* ZnCd5S5Te (Cm, No. 8), indium substitutional on cadmium (site 2 of 5), 6.67% In-doped: PBEsol computed widest gap near the Fermi level 0.348 eV, computed gap between filled and empty levels 0.000 eV
* RhZrHf4 (P4/mmm, No. 123), yttrium substitutional on hafnium (12-fold site), 25% Y-doped: r2SCAN lattice constant a 3.253 Å, lattice constant c 12.52 Å, mean distance from the doped site to its 12 nearest neighbours 3.375 Å, change in volume per atom 7.096 %
* ZrFeCo4 (F-43m), neutral Fe vacancy, 24-atom cell: HSE06 density of states within about 0.4 eV of the Fermi level 0.445 states/eV per atom, spin polarisation near the Fermi level -27.11 %, net spin moment of the cell 35.63 μB, largest spin moment on one atom 3.451 μB
* In3TeSeS2 (P-1): PET-OMat-S (machine-learned potential) bulk modulus 38 GPa
* ZnLaCa (1 1 0) surface (I4mm, No. 107), d_slab = 7.6 Å: r2SCAN+SOC work function 2.82 eV
* ZnPd2LaMg (I-4m2, No. 119), neutral zinc-on-palladium antisite defect, 25-atom supercell, referenced to the pure elements: HSE06 (remark: doubtful: it includes the strain energy of another functional's geometry) formation energy 1.31 eV
* InAuNi2 (P4/mmm, No. 123), neutral nickel vacancy, calculated in a cell of 32 atoms: r2SCAN+rVV10 (remark: doubtful: the average over energy may be far from the value at the Fermi level itself, and can even change the other way) density of states within about 0.4 eV of the Fermi level 0.537 states/eV per atom
* magnesium metasilicate post-perovskite (1 1 0) surface, d_slab = 5.2 Å: HISS electron affinity 2.15 eV
* LaY2In3 (P4/mmm), (110) surface, 8.0 Å film: PBEsol (remark: doubtful: the cells may differ in a second way, such as a distortion that only some of them made, so their differences needn't come from the stated change) work function 3.61 eV
* Co3Mn (11-20) surface (P-6m2, No. 187), d_slab = 6.1 Å: r2SCAN density of states within about 0.2 eV of the Fermi level 0.705 states/eV per atom, spin polarisation near the Fermi level -66.34 %, largest spin moment on one atom 4.149 μB
* AgNi2Li6 (C2/m, No. 12): PBEsol lattice constant a 7.304 Å, lattice constant b 4.219 Å, lattice constant c 7.851 Å, density 3.664 g/cm³, mean distance to the nearest neighbour 2.544 Å, mean distance from Li to its 14 nearest neighbours 2.776 Å
* CdSiN2 (I-42d), (110) surface, 16.9 Å film: HISS+SOC computed band gap 3.41 eV